Formula  Space group  System  Method  Remark  Result
GaNiLu2  #123  -  r²SCAN  -  density of states within about 0.2 eV of the Fermi level 0.494 states/eV per atom; mean Fermi velocity 4.968 10⁵ m/s
Rh5Cu  P-3m1  -  PBEsol  -  density of states within about 0.2 eV of the Fermi level 1.178 states/eV per atom
TaHf2Se4Te2  #12  [010], [001] shear strain component = +1.5%  MS0  -  density of states within about 0.2 eV of the Fermi level 0.363 states/eV per atom
Cu3AgRu2  #38  uniaxial strain ∥ [001]: +3%  HISS  -  density of states within about 0.2 eV of the Fermi level 0.491 states/eV per atom; energy relative to the unstrained cell 5.264 meV/atom; uniaxial stress, positive in tension 3.958 GPa
VKCs2Br6  #225  using the Cs2KVCl6 cell parameters  PBEsol  doubtful: the average over energy may be far from the value at the Fermi level itself, and can even change the other way  density of states within about 0.2 eV of the Fermi level 0.681 states/eV per atom
OsO3  #191  -  PBEsol  -  density of states within about 0.2 eV of the Fermi level 0.468 states/eV per atom; mean Fermi velocity 6.326 10⁵ m/s
U3Si2C2  I4/mmm  -  PBEsol  -  density of states within about 0.2 eV of the Fermi level 1.556 states/eV per atom; spin polarisation near the Fermi level 55.73 %; largest spin moment on one atom 1.238 μB
U2Co2Ga  P4/mbm  -  PBEsol  doubtful  density of states within about 0.2 eV of the Fermi level 1.539 states/eV per atom
NiY6Ge2  #189  -1% isotropic strain within the (10-10) plane  PBEsol  -  density of states within about 0.2 eV of the Fermi level 1.347 states/eV per atom; energy relative to the unstrained cell 1.264 meV/atom; mean in-plane stress, positive in tension -0.888 GPa
Al3LaMg4  #123  -  r²SCAN  -  density of states within about 0.2 eV of the Fermi level 0.362 states/eV per atom; shear modulus (Hill average) 31.97 GPa; Young's modulus (Hill average) 78.94 GPa; elastic constant C11 86.79 GPa; elastic constant C12 30.37 GPa; elastic constant C13 30.80 GPa
Al2Mn5C3  #166  -  PBEsol  -  density of states within about 0.2 eV of the Fermi level 0.610 states/eV per atom; spin polarisation near the Fermi level -17.96 %; largest spin moment on one atom 2.008 μB
Mn2FePd6  Fmmm  -  N12  not the ground state  density of states within about 0.2 eV of the Fermi level 0.881 states/eV per atom; spin polarisation near the Fermi level -34.84 %; largest spin moment on one atom 3.601 μB
delafossite CoPdO2  #166  uniaxial strain ∥ [0001]: +1%  LDA  -  density of states within about 0.2 eV of the Fermi level 0.249 states/eV per atom; mean Fermi velocity 3.647 10⁵ m/s
Al3Co4Ti  #139  at 9 GPa  LAK  -  density of states within about 0.2 eV of the Fermi level 0.465 states/eV per atom; spin polarisation near the Fermi level 69.20 %; largest spin moment on one atom 0.548 μB
Zn3AuTi4  #123  -  rev-vdW-DF2  -  density of states within about 0.2 eV of the Fermi level 1.185 states/eV per atom
Al2Fe3Mn  #65  at 8 GPa  PBEsol  -  density of states within about 0.2 eV of the Fermi level 0.981 states/eV per atom; spin polarisation near the Fermi level 43.55 %; largest spin moment on one atom 1.491 μB
GaZnBa2  #44  -  HSE12s+SOC  doubtful  density of states within about 0.2 eV of the Fermi level 0.669 states/eV per atom
ZrHf3O2Te2  #156  using the Hf3ZrC2Te2 cell parameters  rSCAN  -  density of states within about 0.2 eV of the Fermi level 0.542 states/eV per atom
Al5Ti4Pt  #83  uniaxial strain ∥ [001]: +2.4%  r²SCAN-L  -  density of states within about 0.2 eV of the Fermi level 0.586 states/eV per atom; energy relative to the unstrained cell 1.850 meV/atom; uniaxial stress, positive in tension 1.403 GPa
V3Co  Pm-3n  +3% uniaxial strain along [110]  r²SCAN  doubtful: the average over energy may be far from the value at the Fermi level itself, and can even change the other way  density of states within about 0.2 eV of the Fermi level 0.674 states/eV per atom
MoCs2I6  #164  using the Cs2UI6 cell parameters  SOGGA11  -  density of states within about 0.2 eV of the Fermi level 0.701 states/eV per atom; spin polarisation near the Fermi level 100 %; largest spin moment on one atom 1.575 μB
CuV  #123  using the VRh cell parameters  PBEsol  -  density of states within about 0.2 eV of the Fermi level 1.387 states/eV per atom; mean Fermi velocity 2.901 10⁵ m/s; elastic constant C11 115.7 GPa; elastic constant C12 129.3 GPa; elastic constant C13 125.8 GPa; elastic constant C33 193.8 GPa
Ag2Al  Cmmm  +0.5% uniaxial strain along [010]  rMS-RPBEl  -  density of states within about 0.2 eV of the Fermi level 0.254 states/eV per atom
Ru4MoHf5  #123  -  r²SCAN  -  density of states within about 0.2 eV of the Fermi level 0.431 states/eV per atom; shear modulus (Hill average) 97.19 GPa; Young's modulus (Hill average) 250.8 GPa; elastic constant C11 361.8 GPa; elastic constant C12 133.5 GPa; elastic constant C13 109.2 GPa
Au5Mo3  #25  using the Mo3Pd5 cell parameters  PBEsol  -  density of states within about 0.2 eV of the Fermi level 0.612 states/eV per atom
Al5Ni2Co2W  #160  -  HSEsol  -  density of states within about 0.2 eV of the Fermi level 0.405 states/eV per atom
FeRh4In5  P4/mmm  -  LDA (VWN)  -  density of states within about 0.2 eV of the Fermi level 0.686 states/eV per atom; spin polarisation near the Fermi level -35.88 %; largest spin moment on one atom 2.011 μB
Cu4AuHf  #216  -  SG4  -  density of states within about 0.2 eV of the Fermi level 0.518 states/eV per atom
Al4CuCo2Ir  #166  -  BLYP  -  density of states within about 0.2 eV of the Fermi level 0.582 states/eV per atom
MnCaAs2  #139  at 1.5 GPa  GAM  -  density of states within about 0.2 eV of the Fermi level 0.188 states/eV per atom; largest spin moment on one atom 3.491 μB
IrTi7  Fm-3m  -  EV93  -  density of states within about 0.2 eV of the Fermi level 1.851 states/eV per atom
HfSn2Te6  C2/m  -1.5% uniaxial strain along [001]  rev-vdW-DF2  doubtful  density of states within about 0.2 eV of the Fermi level 0.656 states/eV per atom